Simulation summary

formula & symmetry & system & method & remark & result \\
\hline
Y$_2$AgCuO$_4$ & P$\bar{6}$m2 & holes & r2SCAN + spin-orbit coupling & - & Seebeck coefficient at 900 K (doping 1e+18 per cm³) 812 μV/K; Seebeck coefficient at 900 K (doping 1e+19 per cm³) 613 μV/K; Seebeck coefficient at 900 K (doping 1e+20 per cm³) 414 μV/K; Seebeck coefficient at 900 K (doping 1e+21 per cm³) 212 μV/K \\
NaCuSe & P4/nmm & holes & r2SCAN + spin-orbit coupling & The undoped crystal's own electrons and holes change the coefficient by 10 μV/K or more up to 10¹⁸ per cm³ at 600 K and up to 10¹⁹ at 900 K, and the second set's often at heavier doping and lower temperature too. Those values, of which some even have their sign reversed, hang on the gap, and on giving electrons and holes the same relaxation time. r2SCAN usually makes a gap too narrow. HSE06 gives these bands a gap of 1.16 eV & Seebeck coefficient at 900 K (doping 1e+18 per cm³) -158 μV/K; Seebeck coefficient at 900 K (doping 1e+19 per cm³) 370 μV/K; Seebeck coefficient at 900 K (doping 1e+20 per cm³) 351 μV/K; Seebeck coefficient at 900 K (doping 1e+21 per cm³) 171 μV/K \\
Ba$_2$YGaTe$_5$ & Cmc2$_1$ & electrons & r2SCAN + spin-orbit coupling & The undoped crystal's own electrons and holes change the coefficient by 10 μV/K or more up to 10¹⁸ per cm³ at 600 K and up to 10¹⁹ at 900 K, and the second set's often at heavier doping and lower temperature too. Those values hang on the gap, and on giving electrons and holes the same relaxation time. r2SCAN usually makes a gap too narrow. HSE06 gives these bands a gap of 0.82 eV & Seebeck coefficient at 900 K (doping 1e+18 per cm³) -231 μV/K; Seebeck coefficient at 900 K (doping 1e+19 per cm³) -310 μV/K; Seebeck coefficient at 900 K (doping 1e+20 per cm³) -154 μV/K \\
Ag$_2$CdO$_4$ & I4$_1$/a & electrons & HSE06 + spin-orbit coupling & - & Seebeck coefficient at 900 K (doping 1e+18 per cm³) -709 μV/K; Seebeck coefficient at 900 K (doping 1e+19 per cm³) -511 μV/K; Seebeck coefficient at 900 K (doping 1e+20 per cm³) -314 μV/K; Seebeck coefficient at 900 K (doping 1e+21 per cm³) -135 μV/K \\
Ba6TeSe2S3 & C2/m & holes & HSE06 + spin-orbit coupling & - & Seebeck coefficient at 900 K (doping 1e+18 per cm³) 621 μV/K; Seebeck coefficient at 900 K (doping 1e+19 per cm³) 423 μV/K; Seebeck coefficient at 900 K (doping 1e+20 per cm³) 231 μV/K; Seebeck coefficient at 900 K (doping 1e+21 per cm³) 84 μV/K \\
chalcopyrite CuInSe2 & I-42d & electrons & r2SCAN + spin-orbit coupling & The undoped crystal's own electrons and holes change the coefficient by 10 μV/K or more up to 10¹⁸ per cm³ at 300 K, up to 10¹⁸ at 600 K and up to 10¹⁹ at 900 K, and the second set's often at heavier doping and lower temperature too. Those values hang on the gap, and on giving electrons and holes the same relaxation time. r2SCAN can close a real gap & Seebeck coefficient at 900 K (doping 1e+18 per cm³) -62 μV/K; Seebeck coefficient at 900 K (doping 1e+19 per cm³) -83 μV/K \\
MgC$_2$S$_2$O$_6$F$_6$ & R$\bar{3}$ & electrons & r2SCAN + spin-orbit coupling & - & Seebeck coefficient at 900 K (doping 1e+18 per cm³) -641 μV/K; Seebeck coefficient at 900 K (doping 1e+19 per cm³) -443 μV/K; Seebeck coefficient at 900 K (doping 1e+20 per cm³) -247 μV/K; Seebeck coefficient at 900 K (doping 1e+21 per cm³) -83 μV/K \\
Ba$_3$SrNb$_2$O$_9$ & P6$_3$/mmc & electrons & HSE06 + spin-orbit coupling & - & Seebeck coefficient at 900 K (doping 1e+18 per cm³) -781 μV/K; Seebeck coefficient at 900 K (doping 1e+19 per cm³) -583 μV/K; Seebeck coefficient at 900 K (doping 1e+20 per cm³) -385 μV/K; Seebeck coefficient at 900 K (doping 1e+21 per cm³) -190 μV/K \\
Cs$_2$Pt & P6$_3$/mmc & holes & HSE06 + spin-orbit coupling & The holes are so heavy that they may hop rather than move in bands, which the calculation assumes & Seebeck coefficient at 900 K (doping 1e+18 per cm³) 902 μV/K; Seebeck coefficient at 900 K (doping 1e+19 per cm³) 704 μV/K; Seebeck coefficient at 900 K (doping 1e+20 per cm³) 506 μV/K; Seebeck coefficient at 900 K (doping 1e+21 per cm³) 308 μV/K \\
Ba$_3$Nb$_2$O$_2$(PO$_4$)$_4$ & P$\bar{1}$ & electrons & r2SCAN + spin-orbit coupling & The electrons are so heavy that they may hop rather than move in bands, which the calculation assumes & Seebeck coefficient at 900 K (doping 1e+18 per cm³) -780 μV/K; Seebeck coefficient at 900 K (doping 1e+19 per cm³) -582 μV/K; Seebeck coefficient at 900 K (doping 1e+20 per cm³) -382 μV/K; Seebeck coefficient at 900 K (doping 1e+21 per cm³) -176 μV/K \\
Hg$_2$CdZnS$_4$ & I$\bar{4}$2m & electrons & HSE06 + spin-orbit coupling & - & Seebeck coefficient at 900 K (doping 1e+18 per cm³) -384 μV/K; Seebeck coefficient at 900 K (doping 1e+19 per cm³) -198 μV/K; Seebeck coefficient at 900 K (doping 1e+20 per cm³) -70 μV/K \\
MgBe$_2$S$_3$ & Cc & holes & HSE06 + spin-orbit coupling & - & Seebeck coefficient at 900 K (doping 1e+18 per cm³) 753 μV/K; Seebeck coefficient at 900 K (doping 1e+19 per cm³) 555 μV/K; Seebeck coefficient at 900 K (doping 1e+20 per cm³) 359 μV/K; Seebeck coefficient at 900 K (doping 1e+21 per cm³) 176 μV/K \\